NiTcO3 in R-3, no. 148, transition: Néel; r²SCAN linear response; Curie-Weiss temperature from linear response: -965 K
FeV2Se4 in Cm, no. 8, transition: Curie; r²SCAN linear response; Curie-Weiss temperature from linear response: -770 K